DFT results

r2SCAN gives the (11-20) surface of CoCuSn4 [R-3m] (6.6 Å film) an average nearest-neighbor distance of 2.617 Å, a vertical distance between the film's topmost and bottommost nuclei of 4.614 Å and a smallest interatomic separation of 2.531 Å.

PBEsol predicts that a (110) film of CrZn4 (about 13 Å thick ({210} on the underlying cubic axes), with Ag for the outermost Zn) has an average nearest-neighbor distance of 2.633 Å, a thickness t measured between outermost atomic centres of 11.78 Å and a distance from a substituted site to the nearest host atom in the film of 2.640 Å.

PBEsol predicts that a neutral B vacancy (site 1 of 2) in rhombohedral Al$_{3}$B$_{4}$O$_{12}$Tm [R32] (40-atom cell, from the pure elements) has a formation energy E$_{f}$ of 11.38 eV.

r2SCAN gives Ga replacing Cd in rhombohedral CdSeTe$_{3}$Zn$_{3}$ [R3m] (1 in 4) a unit cell dimension a of 4.329 Å, a unit-cell edge length c of 42.30 Å, a ⟨d$_{NN}$⟩ (dopant site, 4-fold coordination) of 2.644 Å and a per-atom volume change ΔV/V$_{0}$ of -0.117 %.

HSEsol gives the (100) surface of V3Rh7 [C2/m] (13.3 Å film) a DOS within ~0.2 eV of E$_{F}$ of 0.558 states/eV per atom.

AM05 predicts that a scheelite-type NaO$_{4}$Re(001) slab (8.7 Å film) has an ionization energy of 7.89 eV.

r²SCAN+D3(BJ) predicts that a neutral Ba vacancy in BaSO4 [Pnma] (48-atom cell, from the pure elements) has a formation energy E$_{f}$ of 12.68 eV.

EAM (force field) gives orthorhombic CoFeNi$_{6}$ [Cmcm] a transverse wave speed c$_{T}$ in a polycrystalline solid of 2.931 km/s and a θ$_{D}$ from elastic constants of 438.7 K.

r²SCAN+SOC predicts that VZn3Ga3 [R-3m] has a ΔE$_{f}$ of -0.12 eV/atom.

PBEsol gives a monoclinic BS$_{5}$Y$_{6}$(100) slab [C2/m] (9.4 Å film) an E$_{vac}$ − E$_{F}$ of 3.32 eV.

GAM predicts that Hf substituting for Ta (14-fold site) in Ta3W2Mo4 [P-3m1] (1 in 12) has a DOS within ~0.4 eV of E$_{F}$ of 0.595 states/eV per atom.

HSE06 predicts that the (10-10) surface of Hf6CuTe2 [P-62m] (19.5 Å film) (remark: doubtful: it includes the strain energy of another functional's geometry) has a surface formation energy of 1.42 J m-2.